crystal  symmetry  case  theory  remark  defect formation energy [eV]
ordered Ta0.5Nb0.5S2  P63/mmc, No. 194  neutral Ta vacancy (V_Ta), 36-atom simulation cell, with respect to the elemental phases  PET-OMAD-S (machine-learned potential)  doubtful: it includes the strain energy of another functional's geometry  5.42
Pt2Ge  P31m, No. 157  neutral Pt vacancy (V_Pt) (10-fold site), 27-atom cell, Ge-rich growth conditions  DFT (r2SCAN)  doubtful: it includes the strain energy of another functional's geometry  -0.34
Sb2SSeI2  Pmn21, No. 31  neutral S-on-Sb antisite (S_Sb) (3-fold site), 24-atom simulation cell, with respect to the elemental phases  PBE+D3  doubtful: it includes the strain energy of another functional's geometry  1.82
GeSi5N8  I-4  neutral N vacancy (next to 1 Ge and 2 Si), 28-atom cell, from the pure elements  DFT (r2SCAN)  doubtful  4.59
ordered PbZr0.5Ti0.5O3  Pmm2, No. 25  neutral Zr-on-Pb antisite (Zr_Pb), 30-atom simulation cell, with respect to the elemental phases  MACE-MPA-0+D3(BJ) (machine-learned potential)  -  -3.31
zinc-blende InSb  F-43m, No. 216  neutral In vacancy (V_In), 32-atom cell, In-rich growth conditions  rSCAN  doubtful: it includes the strain energy of another functional's geometry  2.93
Ti2CN  P-3m1  neutral C vacancy (site 2 of 2), 48-atom cell, from the pure elements  DFT-PBEsol  -  1.07
ordered Sr0.5Ca1.5HgSn  P-4m2, No. 115  neutral Ca-on-Hg antisite (Ca_Hg), 32-atom simulation cell, with respect to the elemental phases  PET-OMat-S+D3(BJ) (machine-learned potential)  -  0.77
ordered GaP0.5As0.5  R3m, No. 160  neutral Ga vacancy (V_Ga) (next to 4 P), 32-atom simulation cell, with respect to the elemental phases  DFT (r2SCAN)  doubtful: it includes the strain energy of another functional's geometry  4.42
AlGa3N4  P3m1  neutral Al vacancy, 32-atom cell, from the pure elements  DFT (r2SCAN)  -  8.99
ZrNbO4  P-4m2  neutral Nb vacancy, 24-atom cell, from the pure elements  DFT-PBE  -  2.30
BiSb3Se6  Cm  neutral O interstitial, 30-atom cell, from the pure elements  DFT (LDA)  doubtful: it includes the strain energy of another functional's geometry  -0.50
ZrNb2  Fd-3m, No. 227  neutral Zr-on-Nb antisite (Zr_Nb), 24-atom cell, Zr-rich growth conditions  MACE-MPA-0 (machine-learned potential)  -  0.45
ordered Ge0.375Si0.625  R3m, No. 160  neutral O interstitial defect (O_i), 32-atom cell, Ge-rich growth conditions  DFT-PBE  -  -1.84
InGaAlAs3  P3m1, No. 156  neutral As-on-In antisite (As_In), 24-atom simulation cell, with respect to the elemental phases  PBE+D3(BJ)  doubtful: it includes the strain energy of another functional's geometry  1.49
Na3Cl2I  P-3m1, No. 164  neutral H interstitial defect (H_i), +2.4% biaxial strain in the (0001) plane of the ordered structure, 24-atom supercell, referenced to the pure elements  DFT-PBE  -  2.26
Mg4AlSb  R-3m  neutral Sb vacancy, 24-atom cell, from the pure elements  PET-MAD-S 1.6 (machine-learned potential)  -  3.04
ordered WSe1.25S0.75  Cm, No. 8  neutral S vacancy (V_S) (site 3 of 3), 24-atom simulation cell, with respect to the elemental phases  SevenNet-l3i5+D3(BJ) (machine-learned potential)  -  3.24
InGaO3  R-3, No. 148  neutral In-on-Ga antisite (In_Ga), 40-atom simulation cell, with respect to the elemental phases  PET-OMat-S+D3(BJ) (machine-learned potential)  -  0.90
NbPS  Immm, No. 71  neutral S-on-P antisite (S_P), 30-atom simulation cell, with respect to the elemental phases  DFT-PBE  -  0.46
CdCl2  R-3m, No. 166  neutral Cl vacancy (V_Cl), 48-atom cell, Cd-rich growth conditions  MACE-MPA-0+D3(BJ) (machine-learned potential)  -  0.83
FeCo4Ni3  P-4m2, No. 115  neutral Ni-on-Fe antisite (Ni_Fe), 32-atom simulation cell, with respect to the elemental phases  PET-OMat-S (machine-learned potential)  -  0.21
Ta4N5  I4/m, No. 87  neutral N self-interstitial (N_i), 36-atom cell, Ta-rich growth conditions  TPSS  doubtful: it includes the strain energy of another functional's geometry  4.38
tetragonal WSi2  I4/mmm, No. 139  neutral Si vacancy (V_Si), 27-atom cell, Si-rich growth conditions  DFT (LDA)  -  2.86
Li8CeO6  R-3, No. 148  neutral O vacancy (V_O), 30-atom simulation cell, with respect to the elemental phases  DFT-PBEsol  -  6.20
Ti2Si3C5  P3m1, No. 156  neutral C vacancy (V_C) (site 2 of 5), 30-atom simulation cell, with respect to the elemental phases  MACE-MPA-0 (machine-learned potential)  -  1.65
BeCd3Zn2S6  P3m1, No. 156  neutral Xe interstitial defect (Xe_i), 36-atom simulation cell, with respect to the elemental phases  DFT-PBEsol  -  4.40
alpha-cristobalite SiO2  -  neutral O vacancy (V_O), 24-atom cell, Si-rich growth conditions  DFT-PBE  -  0.87
Y2ScAlO6  R3, No. 146  neutral Y vacancy (V_Y) (site 2 of 2), 40-atom simulation cell, with respect to the elemental phases  r2SCAN+rVV10  -  13.63
ordered BaZr0.5Ti0.5O3  Fm-3m, No. 225  neutral Ti-on-Zr antisite (Ti_Zr), 40-atom simulation cell, with respect to the elemental phases  PET-OMat-S+D3(BJ) (machine-learned potential)  -  1.06
YHf2Zr  Pmm2, No. 25  neutral Hf-on-Zr antisite (Hf_Zr), 32-atom simulation cell, with respect to the elemental phases  PET-OMat-S (machine-learned potential)  -  0.02
spinel CdIn2O4  -  neutral In-on-Cd antisite (In_Cd), 28-atom simulation cell, with respect to the elemental phases  DFT-PBE  doubtful: it includes the strain energy of another functional's geometry  -0.22